Computed values

Calculations on the elementary step AlH(CH$_{3}$)$_{2}$* → Al(CH$_{3}$)$_{2}$* + H* on NiAl(110) (Al/Ni termination, CO precoverage 8.5 nm⁻²) (cell cross-section 0.94 nm^2) with harmonic transition-state theory on RPBE//rev-vdW-DF2 (remark: the products may have a lower form, or attract) yield a base-10 logarithm of the per-site reverse rate constant in s⁻¹ at 300 °C and unit coverages of 4.9.
Calculations on the decomposition of surface-bound Mo(CH$_{3}$C(CH$_{2}$)(CH$_{3}$)N)((CH$_{3}$)$_{3}$CN) to adsorbed Mo((CH$_{3}$)$_{3}$CN) and CH$_{3}$C(CH$_{2}$)(CH$_{3}$)N fragments on the molybdenum (110) surface with harmonic transition-state theory on r2SCAN+rVV10//rev-vdW-DF2 (remark: the same calculation in rev-vdW-DF2 missed its lab check on barriers; a bond is so stretched that an adsorbate may be little more than its pieces; a ligand is bound by another atom than usual; the saddle has no imaginary mode on a rigid slab; the barrier may be too low, as DFT didn't follow the whole path) yield a base-10 logarithm of the per-site reverse rate constant in s⁻¹ at 300 °C and unit coverages of 5.9.
Calculations on MoBr$_{2}$(a) → MoBr(a) + Br(a) on Si-terminated t-MoSi$_{2}$(112) predosed to a coverage of 12.1 O atoms/nm² (cell cross-section 1.24 nm^2) with harmonic transition-state theory on rev-vdW-DF2 (remark: this method missed its lab check on clean surfaces' barriers; the surface itself rearranges; the layer rearranges into a higher form than its reference, and a lower one may exist; the layer has a lower arrangement that the search missed; the saddle has no imaginary mode on a rigid slab; may include a further rebuilding of the surface; the products may have a lower form, or attract) yield a base-10 logarithm of the per-site reverse rate constant in s⁻¹ at 300 °C and unit coverages of 6.7.
With harmonic transition-state theory on rev-vdW-DF2, we obtain for the reaction Rh(EtCp)(CO)2* + O* → Rh(cyclo[C(CHCH3)CHCHCHCH])(CO)2* + OH* on Rh(111) (remark: this method missed its lab check on barriers; a ligand is bound by another atom than usual; the barrier may be too low, as DFT didn't follow the whole path) a base-10 logarithm of the per-site reverse rate constant in s⁻¹ at 300 °C and unit coverages of 1.7.
Calculations on surface-mediated loss of the CH$_{3}$N(CH$_{3}$)CH$_{2}$C(CH$_{3}$)O ligand, Cu(CH$_{3}$N(CH$_{3}$)CH$_{2}$C(CH$_{3}$)O)* → Cu* + CH$_{3}$N(CH$_{3}$)CH$_{2}$C(CH$_{3}$)O*, on Al-terminated θ-CuAl$_{2}$(001) with harmonic transition-state theory on RPBE//rev-vdW-DF2 (remark: the surface itself rearranges; the saddle has no imaginary mode on a rigid slab) yield a base-10 logarithm of the per-site reverse rate constant in s⁻¹ at 300 °C and unit coverages of 8.0.
Calculations on C–O bond scission in CO* to give C* + O* on Ru(10-15) at a precoverage of 14.8 O nm⁻² (cell cross-section 1.35 nm^2) with harmonic transition-state theory on rev-vdW-DF2 (remark: this method missed its lab check on clean surfaces' barriers; the surface itself rearranges; the layer rearranges into a higher form than its reference, and a lower one may exist; the barrier may be too high, as the path starts above the reactants' lowest state; the search may have missed a lower arrangement of the layer) yield a base-10 logarithm of the per-site reverse rate constant in s⁻¹ at 300 °C and unit coverages of 6.0.
Calculations on the decomposition of surface-bound WO$_{2}$Cl$_{2}$ to surface-bound WOCl$_{2}$ and oxygen adatom on W(110) with harmonic transition-state theory on rev-vdW-DF2 (remark: this method missed its lab check on barriers; the saddle has no imaginary mode on a rigid slab; it probably has a faster way to split; further bonds break past the saddle) yield a base-10 logarithm of the per-site reverse rate constant in s⁻¹ at 300 °C and unit coverages of 4.6 and a log10 of the probability of reaction per surface impingement from the gas at 300 °C of 0.0.
With harmonic transition-state theory on optB88-vdW//rev-vdW-DF2, we obtain for SiI$_{3}$N(C(CH$_{3}$)(NCH$_{3}$))(CH$_{3}$)(a) fragmentation to SiI$_{2}$N(C(CH$_{3}$)(NCH$_{3}$))(CH$_{3}$)(a) + I(a) on (111)-oriented CoSi$_{2}$ with a terminating layer of Si (remark: the same calculation in rev-vdW-DF2 missed its lab check on barriers) a base-10 logarithm of the per-site reverse rate constant in s⁻¹ at 300 °C and unit coverages of -7.3 and a log10 of the probability of reaction per surface impingement from the gas at 300 °C of -2.3.
Calculations on the reaction SiClI2* → SiI2* + Cl* on Ni/Si-terminated NiSi(111) with harmonic transition-state theory on rev-vdW-DF2 (remark: this method missed its lab check on barriers; the surface itself rearranges; a bond is so stretched that an adsorbate may be little more than its pieces) yield a base-10 logarithm of the per-site reverse rate constant in s⁻¹ at 300 °C and unit coverages of 4.4.
Calculations on SiH$_{3}$OCH$_{3}$(ads) → SiH$_{2}$OCH$_{3}$(ads) + H(ads) on Si-terminated NbSi$_{2}$(10-12) with harmonic transition-state theory on r2SCAN+rVV10//rev-vdW-DF2 (remark: the same calculation in rev-vdW-DF2 missed its lab check on barriers; the surface itself rearranges) yield a base-10 logarithm of the per-site reverse rate constant in s⁻¹ at 300 °C and unit coverages of 7.5.
With harmonic transition-state theory on r2SCAN+rVV10//rev-vdW-DF2, we obtain for the formation of cyclo[CH(SiCl$_{2}$)CHCHCHCH]* and Cl* from cyclo[CH(SiCl$_{3}$)CHCHCHCH]* on the Sc/Si-terminated ScSi(010) slab (bulk axes c < a < b) (remark: the same calculation in rev-vdW-DF2 missed its lab check on barriers; the program warned about an electronic state) a base-10 logarithm of the per-site reverse rate constant in s⁻¹ at 300 °C and unit coverages of -11.5.
Calculations on the reaction Si$_{3}$H$_{8}$* + Br* → SiH$_{3}$SiH$_{2}$SiH$_{2}$* + HBr* on Si-terminated Mo$_{3}$Si(110) with harmonic transition-state theory on r2SCAN+rVV10//rev-vdW-DF2 (remark: the same calculation in rev-vdW-DF2 missed its lab check on barriers; an adsorbate has partly split) yield a base-10 logarithm of the per-site reverse rate constant in s⁻¹ at 300 °C and unit coverages of 10.5.